polar orthorhombic hafnium oxide [Pca2_1, No. 29], H_i-Si_Hf complex, charge 0, spin 1/2, about C1 symmetry, nucleus: O with 1 Si at 1.66 Å and 2 Hf at 2.10 to 2.26 Å, 1.66 Å from the atom with the most spin; DD-PBE0 on HSE06 geometries (remark: this charge is never the stable one; the electron may be partly the host's own); a_iso(¹⁷O) -38.0 MHz; ¹⁷O anisotropic HFCC A_aniso (A∥ = A_iso + 2A_aniso) -8.93 MHz; Voronoi spin population of the atom 0.052 electrons
θ-alumina, H_i-Hf_Al complex, charge +1, spin 1/2, on the Al site with 6 O at a mean 1.93 Å, about Cs symmetry, nucleus: O with 3 Al at 1.77 to 1.88 Å, 2.88 Å from the atom with the most spin; DD-PBE0 on HSE06 geometries (remark: this charge is never the stable one); a_iso(¹⁷O) -53.9 MHz; ¹⁷O anisotropic HFCC A_aniso (A∥ = A_iso + 2A_aniso) -6.12 MHz; ¹⁷O CQ 3.40 MHz; Voronoi spin population of the atom 0.048 electrons